Simulation summary

CoCdIn2 [P42/mnm] by r²SCAN+rVV10 -> ρ_calc 8.42 g/cc, energy above the convex hull of competing phases 26 meV atom⁻¹, atomization energy per atom 2.89 eV/atom, N(EF) 0.30 per eV per atom
TiTeSe [P3m1] by optB86b-vdW -> ρ_calc 5.83 g/cc, energy above the convex hull of competing phases -8 meV atom⁻¹, N(EF) 0.42 per eV per atom; vs experiment: TiTeSe (CdI2 type, P-3m1): density 5.79 g/cm³ (X-ray diffraction)
Ag3SbS4 [Pmn21] by DFT (r2SCAN) -> ρ_calc 4.92 g/cc, energy above the convex hull of competing phases 9 meV atom⁻¹, atomization energy per atom 3.05 eV/atom
YHf3N4 [R-3m] by DFT (PBEsol) -> ρ_calc 11.78 g/cc, energy above the convex hull of competing phases 14 meV atom⁻¹, N(EF) 0.28 per eV per atom
MnFe3Si4 [R3] by DFT (r2SCAN) -> ρ_calc 6.25 g/cc, energy above the convex hull of competing phases 24 meV atom⁻¹, atomization energy per atom 4.77 eV/atom, N(EF) 0.53 per eV per atom
Tm2GeS [R-3m] by DFT (r2SCAN) -> ρ_calc 8.24 g/cc, energy above the convex hull of competing phases 39 meV atom⁻¹, N(EF) 0.17 per eV per atom
BaCu2SnSe4 [Ama2] by DFT (PBEsol) -> ρ_calc 5.66 g/cc, energy above the convex hull of competing phases -1 meV atom⁻¹; vs experiment: density 5.501 g/cm³ (orthorhombic, X-ray density)
U2Tc [Cmmm], non-spin-polarized by r²SCAN+rVV10 -> ρ_calc 17.50 g/cc, atomization energy per atom 6.15 eV/atom, N(EF) 1.748 per eV per atom
Y2NiAl4Ge2 [I4/mmm] by DFT (r2SCAN) -> ρ_calc 4.93 g/cc, energy above the convex hull of competing phases -17 meV atom⁻¹, atomization energy per atom 4.58 eV/atom, N(EF) 0.33 per eV per atom
K3Au5Pb [Imma] by DFT (r2SCAN) -> ρ_calc 9.12 g/cc, energy above the convex hull of competing phases -20 meV atom⁻¹, atomization energy per atom 2.86 eV/atom, N(EF) 0.20 per eV per atom
NbIn31Sn16S16 [P1], non-spin-polarized by r²SCAN+rVV10 -> ρ_calc 5.21 g/cc, atomization energy per atom 3.28 eV/atom
Mn3Fe [Immm] by DFT (r2SCAN) -> ρ_calc 7.28 g/cc, energy above the convex hull of competing phases 47 meV atom⁻¹, atomization energy per atom 3.54 eV/atom, N(EF) 0.76 per eV per atom
Hf27Zr26MoN54 [P-1] by DFT (r2SCAN) -> ρ_calc 10.48 g/cc, energy above the convex hull of competing phases 53 meV atom⁻¹, atomization energy per atom 7.30 eV/atom, N(EF) 0.30 per eV per atom
ZnIn2SnSb4 [Pc] by r²SCAN+rVV10 -> ρ_calc 5.68 g/cc, energy above the convex hull of competing phases 10 meV atom⁻¹, atomization energy per atom 2.81 eV/atom, N(EF) 0.00 per eV per atom
AlPO4 [P21] by DFT (r2SCAN) -> ρ_calc 2.20 g/cc, energy above the convex hull of competing phases 10 meV atom⁻¹, atomization energy per atom 5.91 eV/atom; vs experiment: AlPO4 (phase not stated): density 2.56 g/cm³ (296 K)
Ga2Te3 [R-3c] by r²SCAN+rVV10 -> ρ_calc 6.31 g/cc, energy above the convex hull of competing phases 217 meV atom⁻¹, atomization energy per atom 2.88 eV/atom, N(EF) 0.08 per eV per atom; vs experiment: Ga2Te3 (F-43m): cohesive energy 3.04 eV per atom (heats of formation); Ga2Te3 (α, F-43m): density 5.57 g/cm³ (300 K)